{"formula": "orthorhombic CrCmS3", "sg": "Pnma", "xc": "r²SCAN", "occupation n_3d per Cr atom": 4.7, "chromium 3d band centre (filled states only, valence band top at zero) [eV]": -2.55, "Cm 6d electron count per atom (filled states)": 1.9, "Cm 5f electron count per atom (filled states)": 7.1, "ε_5f − E_VBM (Cm, occupied states) [eV]": -3.33, "occupation n_3p per S atom": 4.6}
{"formula": "trigonal SrNpIrO6", "sg": "P-31c", "xc": "r2SCAN+U", "occupation n_6d per Np atom": 1.6, "neptunium 6d band centre (filled states only, valence band top at zero) [eV]": -4.82, "occupation n_5f per Np atom": 3.6, "neptunium 5f band centre (filled states only, valence band top at zero) [eV]": -2.31, "occupation n_5d per Ir atom": 6.6, "iridium 5d band centre (filled states only, valence band top at zero) [eV]": -3.67}
{"formula": "orthorhombic BaSr2Ca10", "sg": "Fmmm", "xc": "r²SCAN", "remark": "metallic, and in good metals electrons carry most of the heat", "bulk modulus divided by modulus of rigidity": 2.00, "P-wave velocity VP [km/s]": 3.59, "transverse acoustic velocity [km/s]": 1.97, "mean sound speed [km/s]": 2.19, "θD [K]": 178, "theoretical minimum κL [W/(m K)]": 0.31}
{"formula": "cubic HfCuAgZn", "sg": "F-43m", "xc": "r²SCAN", "first-neighbor distance r(Cu–Zn) [Å]": 2.74, "first-neighbor distance r(Hf–Ag) [Å]": 2.74, "first-neighbor distance r(Hf–Cu) [Å]": 2.74}